DFT results

initially bare tetragonal SrTiO3(001), TiO2-ended, after adsorbing 7.4 HCl per nm², removal of one surface atom as TiCl4(g), 1.21 nm² cell
functional: rev-vdW-DF2//r²SCAN+rVV10
remark: not checked against measurements; a rebuilt layer, which a real surface needn't reach; an upper bound
ΔE_removal at the most favorable site found, with any ligands drawn from the surface: 4.63 eV

initially bare (111)-oriented Cu2O after a surface uptake of 4.8 × 10¹⁴ HCl/cm², reaction HCl(g) → HCl(surface, split or whole), surface unit cell of 1.24 nm²
functional: RPA@PBEsol//r²SCAN+rVV10
remark: not checked against measurements; a rebuilt layer, which a real surface needn't reach
mean energy change of the reaction on going from zero to this coverage: -1.58 eV

m-HfO2, interstitial Ti atom, q = 0
functional: DFT-r2SCAN
remark: such values missed their lab check, which had only other elements; the ground state's spin is unsure; the frozen core may make Hf's shifts 10 to 20% too large
Hf 4f binding-energy shift from the defect-free crystal in the initial-state approximation (average of 2 atoms 2.5 Å from the defect center): -0.65 eV
initial-state Hf 4f core-level binding energy shift relative to the pristine crystal for an atom 2.8 Å from the defect center: -0.31 eV
initial-state Hf 4f core-level binding energy shift relative to the pristine crystal for an atom 2.9 Å from the defect center: 0.00 eV
initial-state Hf 4f core-level binding energy shift relative to the pristine crystal for an atom 3.2 Å from the defect center: -0.08 eV
initial-state Hf 4f core-level binding energy shift relative to the pristine crystal for an atom 3.4 Å from the defect center: -0.03 eV

layered hexagonal (held flat) AlN with Sr on 8.33% of the cation sites and Hf on 8.33% of the cation sites, stress-free, one quasi-random Al40Sr4Hf4N48 cell
functional: HSE06 on r²SCAN+rVV10 geometries
remark: not checked against measurements
valence band offset relative to the wurtzite phase (anion-aligned): 0.49 eV
conduction band minimum relative to that of the wurtzite phase, anion-aligned: 0.30 eV

a free-standing (112) film of 8 cation layers cut from tetragonal (P42/nmc) ZrO2, indexed on a 3.6 × 3.6 × 5.2 Å cell, with 1 HF taken up on each face per 37 Å² cell
functional: r²SCAN+rVV10
remark: not checked against measurements; the bare film is only metastable; it may have no barrier to the lower form; only metastable
ΔE_ads per HF vs. the bare slab (exothermic if negative): -2.826 eV

Al3GaP4 (P-43m), Au incorporated on the Ga sublattice, alloy with an ordered atomic arrangement
functional: DFT-r2SCAN
remark: this charge state isn't settled
Bader charge of the Au atom in charge state +1: -0.09 e
Bader charge of the Au atom in charge state 0: -0.13 e

alpha-cristobalite SiO2 (101) surface, single silanol coverage 4.9 /nm², reaction O-Zr(C5H5)(NMe2)2* + O3 → O-Zr(C5H5)(NMe2)(NMeCH2-OOOH)* (oxidant's insertion; following O-H* + ZrCp(NMe2)3 → O-Zr(C5H5)(NMe2)2* + HNMe2; the grafted Zr is bonded to one O of the surface), surface cell area 1.63 nm²
functional: r²SCAN+rVV10
transition-state interatomic distance of the C–O bond made in the reaction: 3.39 angstrom
transition-state interatomic distance of the H–O bond made in the reaction: 1.37 angstrom
transition-state interatomic distance of the C–H bond broken in the reaction: 1.22 angstrom
lower bound on ν‡ (imaginary mode, absolute value): 300 cm⁻¹

GaN, interstitial Ag atom, charge +2, spin 1/2, about Cs symmetry, nucleus: Ga with 4 N at 1.85 to 2.11 Å, 1 Ag at 2.35 Å and 3 Ga at 2.58 to 2.67 Å, part of the defect, 3.54 Å from the atom with the most spin
functional: PBEsol on HSE06 geometries
e²qQ/h for ⁶⁹Ga: -38.9 MHz
net spin within the atom's Voronoi cell: 0.002 electrons

Si (Fd-3m), Hf interstitial at the interstitial-type Frank partial dislocation, Burgers vector 1/3⟨111⟩, line along ⟨110⟩, fault plane (111), core structure: 5/7 ring, with every atom fourfold, one defect per 15.4 Å of line
functional: DFT-r2SCAN
remark: not checked against measurements
charge transition level ε(+1/0) at the dislocation core, relative to the bulk VBM: 0.20 eV
ε(+1/0) − E_VBM in the bulk: 0.63 eV
ε(0/-1) − E_VBM in the bulk: 0.72 eV

Al(Me-amd)(C2H5)2 adsorption on the Al/Co-terminated (110) surface of CoAl, Me-amd: N,N'-dimethylacetamidinate
functional: detailed balance with unit sticking on rev-vdW-DF2
remark: this method missed its lab check on binding energies
lg(k_des/s⁻¹) at T = 200 °C: 0.9

SiHCl3 at the clean hexagonal La2O3(0001) surface, non-dissociative adsorption, θ = 0.83 nm⁻²
functional: r²SCAN+rVV10
remark: at best metastable, as a reacted form is lower in r2SCAN+rVV10
length of the shortest adsorbate-to-surface Cl-La bond: 2.98 angstrom
length of the shortest adsorbate-to-surface H-La bond: 2.50 angstrom
length of the shortest adsorbate-to-surface Si-O bond: 1.71 angstrom
maximum adsorption-induced Si–Cl bond length change: 0.132 angstrom
maximum adsorption-induced Si–H bond length change: 0.047 angstrom

cubic BN, complex of an interstitial H atom and C incorporated on the B sublattice, defect charge 0, point group C3v
functional: DFT-r2SCAN
C–H bond length at the defect: 1.073 angstrom
net integrated spin magnetization: 0 μB

Ge(100)-(2×1) with one SH and one H coadsorbed on each dimer in a non-alternating arrangement along the row, N atom (in C6H18HfN3; bonded to 2 C and Hf; one of 3 alike) of the adsorbed product of the step S-H* + Hf(NMe2)4 → S-Hf(NMe2)3* + HNMe2, surface coverage 0.78 nm⁻²
functional: HSE06 ΔSCF on r²SCAN+rVV10 geometries
remark: not checked against measurements; the product may have lower forms
N 1s BE shift from N attached to 2 C and one Hf in TDMAHf vapor: -0.08 eV

electrode reaction [Cu(C2H3O3)(H2O)4]⁺ + e⁻ ⇄ [Cu(C2H3O3)(H2O)] + 3H2O (aqueous), ligand, in any protonation state: glycolate
functional: ωB97M-V/C-PCM//B3LYP-D4 with no outer waters and a literature proton hydration energy
remark: the same calculation in ωB97M-V/SMD missed its lab check
standard potential E° vs. SHE: 0.58 V

amorphous In-Zn-O with In:Zn = 1:1, O atom (bonded to 3 In and 1 Zn; 3.56 Å from the defect) at an O vacancy with one H 2.0 Å away (charge -1; as H on metal; the missing O was bonded to 3 In and 1 Zn; the metals nearest to the vacant site are Zn at 1.5 Å, In at 2.0 Å, In at 2.3 Å, In at 2.8 Å and In at 3.0 Å)
functional: LAK on r²SCAN geometries
remark: such values missed their lab check; a learned potential made the glass; it may ionize in a larger cell; metals trap two of the electrons, and in HSE06 such forms are almost never as stable as charge +1; the sign means little, as η is near 1
¹⁷O NMR quadrupolar coupling parameter C_Q: 1.37 MHz

one Ca atom on free-standing monolayer GaS with one S vacancy in the upper face
functional: HSE06+rVV10 on r²SCAN+rVV10 geometries
remark: the same calculation in r2SCAN+rVV10 missed its lab check
energy at the penetration transition state, referenced to the free atom: -0.71 eV
saddle-point energy for permeation through the sheet, relative to an adatom on the pristine sheet: 0.80 eV

AlN, complex of Zn incorporated on the Al sublattice and Ge incorporated on the Al sublattice, charge -1, spin 1/2, about C1 symmetry, nucleus: N with 3 Al at 1.87 to 1.89 Å and 1 Ge at 1.99 Å, 1.99 Å from the atom with the most spin
functional: DD-PBE0 on HSE06 geometries
remark: this charge is never the stable one
¹⁴N Fermi contact hyperfine constant: 76.7 MHz
¹⁴N anisotropic hyperfine constant b (A∥ = a + 2b): 6.54 MHz
¹⁴N nuclear quadrupole coupling constant: 1.40 MHz
net spin within the atom's Voronoi cell: 0.149 electrons

gas-phase reaction AlH3(py) → AlH3 + pyridine, py: pyridine
functional: a collision-limit estimate on PBE0-D3(BJ)
remark: not checked against measurements
maximum possible log10 k∞ at 200 °C, k∞ in s⁻¹: 2.9
maximum possible log10 k∞ at 300 °C, k∞ in s⁻¹: 5.4
maximum possible log10 k∞ at 400 °C, k∞ in s⁻¹: 7.1

insertion channel of the gas-phase SiF2 + WBr5 reaction leading to W(SiBrF2)Br4
functional: PW6B95-D3(BJ)//ωB97X-D3(BJ)
remark: the same calculation in ωB97M-V missed its lab check on transition metals' reaction enthalpies; strong spin-orbit coupling is left out; an atom bridges the metal and another atom in the product
298 K reaction enthalpy: -156.9 kJ/mol

free sheet of graphene, one impact of a neutral 5 eV F atom, incident along the normal, aimed at a point 0.1 Å from the highest C atom, on a line that passes 0.10 Å from C at the top and 1.36 Å from C at the top, slab at 0 K, at the moment of the greatest force on the projectile
functional: r²SCAN molecular dynamics
remark: one trajectory, not a mean
force experienced by the projectile: 31.3 eV/Å
r_NN(projectile–C): 1.10 angstrom
projectile depth below the topmost host atom (negative if above): -1.19 angstrom

Cu_Ti defect 0.2 Å beneath the Si/Ti-terminated (0001) surface of Ti5Si3
functional: r²SCAN+rVV10 on rescaled rev-vdW-DF2 geometries
remark: the same calculation in rev-vdW-DF2 missed its lab check on pure metals; the slab may have a lower magnetic state
E_sub (Cu replacing Ti, solid Cu and Ti as references): 0.76 eV
segregation energy E_seg with respect to the same type of site at a depth of 5.1 Å (negative if this site is favoured): -1.37 eV

elementary step OH* → H* + O* on the Si-terminated Mo3Si(110) surface bearing 11.8 pre-adsorbed O per nm², 1.35 nm² surface supercell
functional: optB88-vdW//rev-vdW-DF2
remark: the same calculation in rev-vdW-DF2 missed its lab check on clean surfaces' barriers; the surface itself rearranges; the layer has a lower arrangement that the search missed; the layer rearranges into a higher form than its reference, and a lower one may exist
forward activation barrier from the adsorbed reactant: 1.50 eV

amorphous phase of In-Ga-Zn-O with 1:3:6 cation stoichiometry, Zn atom (bonded to 4 O at 1.93 to 2.04 Å), quenched sample no. 6, free of defects
functional: LAK on r²SCAN geometries
remark: such values missed their lab check; a learned potential made the glass
⁶⁷Zn quadrupolar coupling constant C_Q: 17.8 MHz

single Cu atom adsorbed on the Pt(111) surface at 1/4 ML S coverage
functional: r²SCAN+rVV10
remark: the program warned about an electronic state; the added element's arrangement is assumed
shortest interatomic distance to S at the equilibrium adsorption site (lowest in energy): 2.40 angstrom
adatom height at the lowest-energy site, relative to the outermost atom of the clean surface: 0.30 angstrom
Bader charge at the preferred adsorption site: 0.46 e
absolute value of the Hirshfeld-projected spin moment on the adatom, most stable site: 0.00 μB

an O vacancy with added H near the interface of amorphous SiO2 on amorphous InGaZnO4, 6.4 Å into the amorphous InGaZnO4 from interface 1
functional: DFT-r2SCAN
remark: one site in one model; the defect moves or rebonds away from this site; a lower structure may be missing; the passivant doesn't stay bonded at the defect; includes a wider rearrangement of the stack; an unsure charge correction; its depth differs with its charge; not checked against measurements
passivation reaction energy at the midgap Fermi level of amorphous InGaZnO4, chemical potential set by H2 molecules (negative if exothermic): -1.24 eV

polar orthorhombic (Pca21) ZrO2 with In on 6.25% of the cation sites and compensating vacancies on 1.56% of the O sites, (001) film at -2% biaxial strain, one quasi-random Zr30In2O63 cell, uniform polarization reversal with the polar and spacer layers swapping roles
functional: DFT (LDA)
remark: the same calculation in r2SCAN+rVV10 missed its lab check; real films switch at far lower fields
intrinsic E_c from the steepest slope of the path (forward): 10.4 MV/cm
E_c (intrinsic, max. path slope, backward): 8.6 MV/cm

rutile SnO2, complex of Nb incorporated on the Sn sublattice and Ga incorporated on the Sn sublattice, charge +1, spin 1/2, about Cs symmetry, nucleus: Nb with 6 O at 1.86 to 2.09 Å, part of the defect, 4.81 Å from the atom with the most spin
functional: PBEsol on HSE06 geometries
net spin within the atom's Voronoi cell: -0.001 electrons

aqueous cleavage of the Si-O bond of Si(CH3)3-OSi(OH)3 (a cluster model of a silylated oxide or low-k film) by two HF, 3 extra explicit H2O, [preassociated etchant] = 1 M, direct route, no adduct
functional: ωB97M-V/SMD//B3LYP-D4
remark: this method missed its lab check
Gibbs free energy of the reactant complex relative to the separated reactants at 25 °C: 20.6 kJ/mol

GaAs, interstitial Ti atom, q = +1, 2S = 3, no scattering by free electrons or holes
functional: r²SCAN + T-matrix and Boltzmann transport
remark: this method missed its lab check on dopants that give free carriers; the defect's scattering is probably a little low; leaves out scattering by the defect's spin or reorientation
critical defect density n_c for a 10% loss of lattice thermal conductivity (LTC) at 300 K: 1.7e+19 cm⁻³
critical defect density n_c for a 50% loss of lattice thermal conductivity (LTC) at 300 K: 2.5e+20 cm⁻³

ZrHfO4 (Pc), complex of La incorporated on the Zr sublattice and Al incorporated on the Hf sublattice, polar orthorhombic, layer-by-layer Hf/Zr ordering on (001), defect charge -1, total spin 1/2, defect point group ≈ C1
functional: r²SCAN on HSE06 geometries
remark: this charge is never the stable one
total spin-up minus spin-down population of the Al atoms: -0.01 electrons
total spin-up minus spin-down population of the Hf atoms: 0.00 electrons
total spin-up minus spin-down population of the La atoms: 0.01 electrons
total spin-up minus spin-down population of the O atoms: 1.02 electrons
total spin-up minus spin-down population of the Zr atoms: -0.02 electrons

Cr at the Σ9 (114)[1-10] symmetric tilt grain boundary in bcc Mo, substituting for Mo 1.5 Å from the boundary plane, one solute atom per 0.84 nm²
functional: DFT-r2SCAN
remark: this method missed its lab check
dopant or impurity segregation energy, bulk Mo substitutional site as zero (negative if trapped): -0.24 eV

the first intermediate in the aqueous cleavage of the Ge-Si bond of Ge(OH)3-SiH3 (a cluster model of SiGe) by water (helped by NH3), 3 further explicit waters, etchant at 1 mol/L, associative path; at this point: adduct
functional: B3LYP-D4/C-PCM
d(Ge–Si) for the bond to the leaving group: 2.401 angstrom